r2SCAN with semicore states run on amorphous oxide with a metal composition of In:Ga:Zn = 2:3:1, O atom (bonded to 2 Ga at 1.77 to 1.78 Å), defect-free, quenched sample 1 (remark: such values missed their lab check; a learned potential made the glass) finished: ¹⁷O quadrupole coupling C_Q (eQV_zz/h) = -5.12 MHz
ωB97M-V//ωB97X-D3(BJ) run on gas-phase reaction HF + Si(OSiH3)3 → H + SiF(OSiH3)3, second reactant: a molecular model of an E′ centre, which is a threefold Si with an unpaired electron; surface modeled: silica (remark: not checked against measurements) finished: ΔH‡ (298 K, doublet path, vs. separated reactants) = 44.3 kJ mol⁻¹
HSE06 run on wurtzite beryllium oxide, B on the Be site (BBe), charge +1 finished: on-site force constant of B along the softest direction = 29.4 eV/Å², on-site force constant of B along the intermediate principal axis = 30.2 eV/Å², on-site spring constant k_max of boron in the direction of greatest stiffness = 30.2 eV/Å²
r2SCAN+rVV10 run on amorphous SiO2 surface bearing 4.1 OH groups per nm², WCl5 adsorbed on a full inhibitor layer of bis(dimethylamino)dimethylsilane (bound by SiMe2(NMe2)2 + H* → SiC4H12N* + C2H7N; 2.1 per nm²), 1.45 nm² cell (remark: one patch of a glass that a learned potential made; the slab has a lower form) finished: minimum W(molecule)–N(inhibitor) distance = 2.44 angstrom, precursor W height relative to the top of the undisturbed layer (highest heavy atom) = 2.2 angstrom, q_Bader of the adsorbed molecule = -0.16 e
HSE06 run on interstitial S inside the layer in free-standing monolayer MoS2 (2H) under 4% biaxial tension finished: stable charge state at midgap Fermi level = 0.00 e, upper limit of the stable charge-state range = 1 e, lowest accessible stable charge state q = 0.00 e
ωB97M-V//r2SCAN+rVV10 run on β-phase ZrF4(100), ligand transfer F* + AlCl(CH3)2 → Cl* + AlF(CH3)2, which hands Cl to a top Zr atom (originally bonded to 6 F), 1.54 nm² cell (remark: not checked against measurements) finished: energy of adsorption before the reaction step (negative if bound) = -1.74 eV, energy of reaction between the separated reactants and the separated products = 0.06 eV, reaction energy before product desorption, relative to the separated reactants = -1.68 eV, desorption energy of the gaseous reaction product = 1.74 eV
r2SCAN+rVV10 run on polar orthorhombic (Pca21) Hf0.5Zr0.5O2 with Sc on 6.25% of the cation sites and compensating vacancies on 1.56% of the O sites, stress-free, one quasi-random Hf15Zr15Sc2O63 cell, uniform polarization reversal with oxygen crossing the cation planes, through Pbcm (remark: this method missed its lab check; real films switch at far lower fields) finished: Ec,int from the path's maximum slope, forward direction = 17.0 MV/cm, backward-switching intrinsic Ec, from the steepest gradient of the energy–polarization path = 16.3 MV/cm
rev-vdW-DF2 run on SiH2Cl2 on the Si-terminated (111) surface of NiSi2 finished: internal Cl-Si bond length of the adsorbate = 2.06 angstrom, internal Si-H bond length of the adsorbate = 1.48 angstrom
PBEsol (partly with r2SCAN force constants) + T-matrix and Boltzmann transport run on bixbyite indium oxide, Li on the In site (LiIn), C2-symmetric In site, charge -2, no free-carrier scattering (remark: the same calculation in r2SCAN missed its lab check on dopants that give free carriers; the defect's scattering is probably a little low; the change in the bonds probably reaches beyond the atoms calculated; rough, as an atom is too loosely held to be harmonic) finished: defect density threshold for 10% suppression of κph at T = 300 K = 5.3e+19 cm⁻³, defect density threshold for 50% suppression of κph at T = 300 K = 8.9e+20 cm⁻³
transition-state theory on RPBE with PBEsol's prefactor run on isolated Ru adatom on Ru-doped Cu(100) (25% substitution in the first layer) (remark: not checked against measurements; the program warned about an electronic state; the slab's magnetism may be an artefact; the added element's arrangement is assumed) finished: hop frequency per pathway in the easiest direction at 25 °C = 3.7e-05 s⁻¹, hop frequency per pathway in the easiest direction at 100 °C = 0.10 s⁻¹, hop frequency per pathway in the easiest direction at 250 °C = 850 s⁻¹, hop frequency per pathway in the easiest direction at 400 °C = 130000 s⁻¹
rev-vdW-DF2 run on the reaction MoCl5* + Al* → MoCl4* + AlCl* on Mo(111) (remark: this method puts whole depositions too far uphill) finished: surface reaction energy ΔE, each adsorbate in its own cell = -0.28 eV
PBEsol on HSE06 geometries run on zinc oxide, Cr on the Zn site (CrZn), charge +2, spin 1, about C3v symmetry, nucleus: Zn with 4 O at 1.93 to 2.13 Å, 3.27 Å from the atom with the most spin, mean of 3 alike (remark: the isotropic part lacks core polarization) finished: ⁶⁷Zn isotropic hyperfine interaction A_iso = 3.49 MHz, ⁶⁷Zn anisotropic hyperfine constant b (A∥ = a + 2b) = 0.32 MHz
CCSD(T)//ωB97X-D3(BJ) run on electron-induced heterolytic cleavage CH2SH → HSCH⁺ + H⁻ in the gas phase, parent molecule: sulfanylmethyl radical (remark: not checked against measurements) finished: thermochemical threshold Eth(0 K) = 11.65 eV
ωB97M-V//ωB97X-D3(BJ) run on gas-phase DEA reaction Zn(GeH3)Cl + e⁻ → Zn(GeH3) + Cl⁻ (remark: not checked against measurements) finished: thermochemical threshold Eth(0 K) = 0.96 eV
scalar-relativistic CCSD(T) run on free pair of neutral iron and rhenium atoms, lowest electronic state found, head-on collision, by centre-of-mass energy (remark: not checked against measurements; lacks spin-orbit coupling, which matters here; less sure, as one determinant describes the pair poorly) finished: apsis of the collision at 1 eV = 1.884 angstrom, apsis of the collision at 3 eV = 1.681 angstrom
r2SCAN+rVV10//rev-vdW-DF2 run on surface reaction SiCl2OH(a) → SiClOH(a) + Cl(a) on the Si termination of hexagonal MoSi2(10-11) (remark: the same calculation in rev-vdW-DF2 missed its lab check) finished: barrier height from the adsorbed reactant to the transition state = 0.50 eV
r2SCAN+rVV10 run on SiMe3(NHSiMe3) adsorbed on hydroxylated α-Al2O3(0001), with 15.3 bridging OH per nm², coverage 0.73 per nm², intact finished: d_min(H···O) for N-H···O hydrogen bonds donated by the adsorbate = 2.27 angstrom, largest Δd(N-H) on adsorption = 0.011 angstrom
HSE06 on r2SCAN+rVV10 geometries run on free-standing ZrO2 slab (parent phase: monoclinic P21/c, orientation: (010), cation layers: 6), with 1 × (3 O replaced by 2 N) on each face per 27 Å² cell (remark: not checked against measurements; the k-mesh can miss a band edge) finished: ionisation energy I (mean of top and bottom faces) = 7.79 eV, χ (mean of both faces) = 4.02 eV, computed band gap (counting any surface states) = 3.77 eV
optB88-vdW//rev-vdW-DF2 run on an adlayer of atomic Cl on Al-terminated Al3Ta(110), 1.4 nm² cell (remark: not checked against measurements) finished: average formation energy per adsorbate at a coverage of 0.7 nm⁻², relative to gas-phase Cl2 = -2.53 eV, average formation energy per adsorbate at a coverage of 2.9 nm⁻², relative to gas-phase Cl2 = -2.45 eV, average formation energy per adsorbate at a coverage of 4.3 nm⁻², relative to gas-phase Cl2 = -2.40 eV
PBEsol (partly with r2SCAN force constants) + T-matrix and Boltzmann transport run on rutile SnO2 (space group P42/mnm), interstitial Fe, charge +3, 5 unpaired electrons, no free-carrier scattering, 1e20 defects/cm³, averaged over directions (remark: the same calculation in r2SCAN missed its lab check on dopants that give free carriers; the defect's scattering is probably a little low; leaves out scattering by the defect's spin or reorientation; rough, as an atom is too loosely held to be harmonic) finished: lattice thermal conductivity at 300 K with a boundary scattering length of 20 nm = 7.72 W/(m K), lattice thermal conductivity at 300 K with a boundary scattering length of 100 nm = 12.0 W/(m K), lattice thermal conductivity at 300 K with a boundary scattering length of 1000 nm = 17.2 W/(m K)
PBEsol on HSE06 geometries run on o-hafnium oxide (space group Pca21, orthorhombic), F on the O site (FO), charge 0, spin 1/2, on the O site with 3 Hf at a mean 2.10 Å, about C1 symmetry, nucleus: F with 3 Hf at 2.19 to 2.28 Å and 1 O at 2.49 Å, part of the defect, 2.19 Å from the atom with the most spin (remark: this charge is never the stable one; the electron may be partly the host's own) finished: Voronoi spin population of the atom = 0.008 electrons
rev-vdW-DF2 run on AlH2(N(CH3)3) adsorbed on Al-terminated γ-TiAl(110) finished: net Bader charge of the adsorbate = -0.72 e, adsorption-induced work function change at a coverage of one adsorbate per 1.37 nm² = -1.16 eV, wavenumber of the stiffest harmonic adsorbate mode = 3049 cm⁻¹
binary-encounter-Bethe (BEB) theory on Hartree-Fock orbitals with an ωB97M-V threshold run on gaseous ZrCp(OH), name: (cyclopentadienyl)(hydroxo)zirconium (remark: not checked against measurements; Hartree-Fock's electronic state may differ from DFT's) finished: σ_max (total electron-impact ionization) = 18.0 Å², E(σ_max) for electron-impact ionization = 71 eV
r2SCAN-D4//ωB97X-D3(BJ) run on gas-phase dissociative ionization e⁻ + Mo(CNMe) → Mo⁺ + CNMe + 2 e⁻, CNMe: methyl isocyanide (remark: not checked against measurements; a ground state's spin is unsure) finished: thermochemical threshold Eth(0 K) = 8.37 eV